Simulation summary

CH₄ adsorbate on hydroxylated α-phase Al₂O₃(0001) with surface densities of 5.1 nm⁻² terminal OH and 5.1 nm⁻² bridging OH, adsorbed without dissociation, 0.73/nm² by r²SCAN+rVV10 → net Bader charge on the adsorbate 0.00 e, vacuum level shift on adsorption -0.01 eV
Cu(dmap) adsorbed on Al/Cu-terminated η2-CuAl(001) (axes b < c < a), dmap: 1-dimethylamino-2-propoxide by rev-vdW-DF2 → net Bader charge on the adsorbate -0.81 e, work function change on adsorption (one adsorbate per 1.23 nm²) -0.98 eV, highest harmonic wavenumber of the adsorbate 3035 cm-1
MoI₄ adsorbed on Mo(110) already carrying 10.7 O adatoms per square nanometre, periodic surface cell of 1.12 square nanometres by rev-vdW-DF2 (remark: the layer rearranges into a higher form than its reference, and a lower one may exist; it may split as it lands; the layer has a lower arrangement that the search missed) → net Bader charge on the adsorbate -0.13 e, work function change on adsorption -0.43 eV, highest harmonic wavenumber of the adsorbate 230 cm-1
Ta(NMe2)5 adsorbed on aminated monoclinic HfO2(001), with 3.8 bridging NH2 and 3.8 bridging OH per nm², coverage 0.95 per nm², intact by r²SCAN+rVV10 (remark: the surface is metastable, as it has a lower form) → net Bader charge on the adsorbate 0.00 e, vacuum level shift on adsorption -0.34 eV
atomic Mo adsorbed on Si-terminated Mo3Si(110) precovered with 17.7 Si per nm², 1.35 nm² cell by rev-vdW-DF2 (remark: the surface itself rearranges; an adsorbed state may be short-lived; the search may have missed a lower arrangement of the layer) → net Bader charge on the adsorbate 0.16 e, work function change on adsorption -0.09 eV, highest harmonic wavenumber of the adsorbate 201 cm-1
CO adsorbed on Si(111), with one OH on each top Si atom, coverage 0.87 per nm², intact by r²SCAN+rVV10 (remark: an idealized termination) → net Bader charge on the adsorbate 0.01 e, vacuum level shift on adsorption -0.03 eV
H adsorbed on the Al/Co-terminated (110) surface of CoAl with 3.3 preadsorbed I atoms per nm², periodic surface cell of 0.91 square nanometres by rev-vdW-DF2 → net Bader charge on the adsorbate -0.41 e, work function change on adsorption 0.00 eV, highest harmonic wavenumber of the adsorbate 1170 cm-1
Si₃H₈/Si-terminated NbSi₂(101̄2) with an Br precoverage of 6.5 nm⁻², periodic surface cell of 1.53 square nanometres by rev-vdW-DF2 (remark: the surface itself rearranges; an adsorbed state may be short-lived) → net Bader charge on the adsorbate 0.00 e, work function change on adsorption -0.03 eV, highest harmonic wavenumber of the adsorbate 2161 cm-1
atomic H adsorbed on Al/Cu-terminated θ-CuAl2(101) by rev-vdW-DF2 → net Bader charge on the adsorbate -0.59 e, work function change on adsorption (one adsorbate per 1.41 nm²) -0.01 eV, highest harmonic wavenumber of the adsorbate 1281 cm-1
SiH₃SiH₂SiH₂ adsorbate on the Si-terminated (011) surface of IrSi (axis setting b < a < c) precovered with 5.1 F atoms per nm², periodic surface cell of 1.57 square nanometres by rev-vdW-DF2 → net Bader charge on the adsorbate 0.84 e, work function change on adsorption -0.64 eV, highest harmonic wavenumber of the adsorbate 2186 cm-1
W(CH2)(CH3)5 adsorbed on W(110) by rev-vdW-DF2 (remark: some starts fell apart, so it may be short-lived) → net Bader charge on the adsorbate -1.72 e, work function change on adsorption (one adsorbate per 1.14 nm²) -0.60 eV, highest harmonic wavenumber of the adsorbate 3007 cm-1
adsorbed SiH₃CH₃ on the mixed Ni/Si-terminated (111) surface of NiSi with an ethylcyclopentadienyl (EtCp) precoverage of 1.9 per nm², periodic surface cell of 1.54 square nanometres by rev-vdW-DF2 → net Bader charge on the adsorbate -0.04 e, work function change on adsorption 0.00 eV, highest harmonic wavenumber of the adsorbate 3012 cm-1
NO/Rh(111) with 1.9 EtCp nm⁻² preadsorbed, periodic surface cell of 1.57 square nanometres by rev-vdW-DF2 → net Bader charge on the adsorbate -0.61 e, work function change on adsorption 0.16 eV, highest harmonic wavenumber of the adsorbate 1392 cm-1
Ru(CO)₅ adsorbed on the CO-precovered Al-terminated RuAl(100) surface (6.2 CO/nm²), periodic surface cell of 1.61 square nanometres by rev-vdW-DF2 → net Bader charge on the adsorbate -3.93 e, work function change on adsorption 0.37 eV, highest harmonic wavenumber of the adsorbate 2036 cm-1
RhF6 adsorbed on Si-terminated MnP-type RhSi(011) (axes b < a < c) precovered with 12.6 H per nm², 1.58 nm² cell by rev-vdW-DF2 (remark: it may split as it lands) → net Bader charge on the adsorbate -2.06 e, work function change on adsorption 1.51 eV, highest harmonic wavenumber of the adsorbate 624 cm-1
SiHI₂ on Co/Si-terminated CoSi(100) with 3.4 preadsorbed CH₂CHCH₂ per nm², periodic surface cell of 1.17 square nanometres by rev-vdW-DF2 (remark: the layer rearranges into a higher form than its reference, and a lower one may exist) → net Bader charge on the adsorbate -0.14 e, work function change on adsorption 0.60 eV, highest harmonic wavenumber of the adsorbate 2140 cm-1
Co(tmeda)Cl2 adsorbed on Si-terminated CoSi2(111) precovered with 2.7 N(CH3)2 per nm², 1.49 nm² cell, tmeda: tetramethylethylenediamine by rev-vdW-DF2 (remark: a bond is so stretched that an adsorbate may be little more than its pieces; includes a transfer of charge that depends on the cell, and is probably overstated) → net Bader charge on the adsorbate -0.78 e, work function change on adsorption -0.53 eV, highest harmonic wavenumber of the adsorbate 3089 cm-1
AlH3(N(CH3)3) adsorbed on Al/Rh-terminated RhAl(110) precovered with 15.8 Rh per nm², periodic surface cell of 1.01 square nanometres by rev-vdW-DF2 (remark: an adsorbed state may be short-lived; it may split as it lands) → net Bader charge on the adsorbate 1.03 e, work function change on adsorption -2.40 eV, highest harmonic wavenumber of the adsorbate 3045 cm-1
CH₂C(CH₂)NH adsorbate on the Hf/N-terminated HfN(100) facet by rev-vdW-DF2 → net Bader charge on the adsorbate -1.24 e, work function change on adsorption (one adsorbate per 1.03 nm²) 0.47 eV, highest harmonic wavenumber of the adsorbate 3314 cm-1
RuO4 adsorbed on Ru/Si-terminated CsCl-type RuSi(110) precovered with 4.1 I per nm², 0.97 nm² cell by rev-vdW-DF2 (remark: the surface itself rearranges; the layer rearranges into a higher form than its reference, and a lower one may exist) → net Bader charge on the adsorbate -3.85 e, work function change on adsorption 0.53 eV, highest harmonic wavenumber of the adsorbate 614 cm-1
Zr(cyclo[C(CH2)CHCHCHCH])(CH3O)(MeCp)(CH3) adsorbed on Al-terminated D023-ZrAl3(110) by rev-vdW-DF2 → net Bader charge on the adsorbate -0.97 e, work function change on adsorption (one adsorbate per 2.45 nm²) -0.66 eV, highest harmonic wavenumber of the adsorbate 3149 cm-1
CH₃CH₂OH adsorbed on Ir(111) already carrying 2.9 CH₂CHCH₂ adsorbates per square nanometre, periodic surface cell of 1.03 square nanometres by rev-vdW-DF2 → net Bader charge on the adsorbate -0.06 e, work function change on adsorption 0.31 eV, highest harmonic wavenumber of the adsorbate 3328 cm-1
Al(C₂H₅)₃ on NiAl(110) (Al/Ni termination) precovered by 1,4-diisopropyl-1,4-diazabutadiene at 1.2 per nm², 1.64 nm² cell, iPr-dad: 1,4-diisopropyl-1,4-diazabutadiene by rev-vdW-DF2 → net Bader charge on the adsorbate -0.21 e, work function change on adsorption 0.11 eV, highest harmonic wavenumber of the adsorbate 3013 cm-1
CHF₃ on the bare InP(110) surface, adsorbed without dissociation, 0.68/nm² by r²SCAN+rVV10 → net Bader charge on the adsorbate -0.04 e, vacuum level shift on adsorption -0.04 eV
CH3COOH adsorbed on clean ZrN(100), adsorbed without dissociation, 0.73/nm² by r²SCAN+rVV10 (remark: at best metastable, as a reacted form is lower in r2SCAN+rVV10) → net Bader charge on the adsorbate -1.32 e, work function change on adsorption 0.32 eV
HCOOH adsorbed on Ru(101̄5) precovered with 1.2 dmpd per nm², 1.69 nm² cell, dmpd: 2,4-dimethylpentadienyl by rev-vdW-DF2 → net Bader charge on the adsorbate -0.51 e, work function change on adsorption 0.00 eV, highest harmonic wavenumber of the adsorbate 3524 cm-1
NiO(iPr-dad) adsorbed on Ni(111), iPr-dad: 1,4-diisopropyl-1,4-diazabutadiene by rev-vdW-DF2 → net Bader charge on the adsorbate -0.73 e, work function change on adsorption (one adsorbate per 1.32 nm²) -1.17 eV, highest harmonic wavenumber of the adsorbate 3050 cm-1
CH4 adsorbed on bare InAs(110), coverage 0.64 per nm², intact by r²SCAN+rVV10 → net Bader charge on the adsorbate -0.02 e, vacuum level shift on adsorption -0.11 eV
NiCp2 adsorbed on bare monoclinic ZrO2(-111), coverage 0.75 per nm², intact by r²SCAN+rVV10 → net Bader charge on the adsorbate 0.06 e, vacuum level shift on adsorption -0.67 eV, magnitude of the adsorbate's Hirshfeld spin moment 1.94 μB
SiH₃N(CH₃)₂ on Si-terminated C54 TiSi₂(111) with a preadsorbed titanium density of 17.6 × 10¹⁴ atoms/cm², periodic surface cell of 1.36 square nanometres by rev-vdW-DF2 (remark: the program warned about an electronic state; an adsorbed state may be short-lived; it may split as it lands) → net Bader charge on the adsorbate -1.42 e, work function change on adsorption -0.13 eV, highest harmonic wavenumber of the adsorbate 2974 cm-1
HfCp(NMe2)3 adsorbed on fluorinated bixbyite Y2O3(111), with 3.1 bridging F per nm², adsorbed without dissociation, 0.52/nm² by r²SCAN+rVV10 → net Bader charge on the adsorbate -0.02 e, vacuum level shift on adsorption -0.51 eV
CHCHCH/Pt(111) by rev-vdW-DF2 → net Bader charge on the adsorbate -0.10 e, work function change on adsorption (one adsorbate per 1.29 nm²) -0.60 eV, highest harmonic wavenumber of the adsorbate 3012 cm-1